DFT results

According to r2SCAN+rVV10 with HSE06 band edges, the Re(0001)/ferroelectric orthorhombic ZrO2(110) interface (remark: this method failed a lab check: a barrier's change between two metals on one substrate) has an n-type Schottky barrier of 1.79 eV and a p-type Schottky barrier of 3.71 eV.
According to r2SCAN+rVV10 with HSE06 band edges, the HfSiS(001)/Gd2Ti2O7(100) interface (remark: this method failed a lab check: a barrier's change between two metals on one substrate; 4f levels left out) has an n-type Schottky barrier of 0.50 eV and a p-type Schottky barrier of 3.99 eV.
According to r2SCAN with HSE06 band edges, the GaP(110)–HfSi2 interface (remark: this method failed a lab check: a barrier's change between two contacts on one III–V crystal; this method failed a lab check: a barrier's change between two nitrides or other such compounds on Si or Ge) has an n-type Schottky barrier of 1.06 eV and a p-type Schottky barrier of 1.18 eV.
According to r2SCAN with HSE06 band edges, the AlGaN2(000-1)–V2C interface (remark: this method failed its lab check) has an n-type Schottky barrier of 1.39 eV and a p-type Schottky barrier of 2.79 eV.
According to r2SCAN with HSE06 band edges, the 4H-SiC(000-1)–Sc5Sn3 interface (remark: this method failed its lab check) has an n-type Schottky barrier of 1.04 eV and a p-type Schottky barrier of 2.09 eV.
According to r2SCAN with hybrid band edges, a-Al2Si2O7 deposited on Ge (remark: a learned potential made the glass; this method failed its lab check) has a conduction band offset (barrier for electrons) of 4.314 eV and a valence band offset (barrier for holes) of 3.623 eV.
According to HSE06 hybrid DFT, Sc_Ni at the NiGe(010)/Ge(001) interface (1.55×10¹⁴ per cm²) (remark: another sort of site lies lower; a lone dopant may differ; an idealized interface; the same calculation in r2SCAN failed its lab check) has an electron injection barrier at the contact of 0.48 eV and a p-type SBH of 0.27 eV.
According to r2SCAN with hybrid band edges, a-Al2Mg2O5 deposited on ML MoSe2 (remark: a learned potential made the glass; this method failed its lab check) has a conduction band offset (barrier for electrons) of 2.383 eV and a valence band offset (barrier for holes) of 2.412 eV.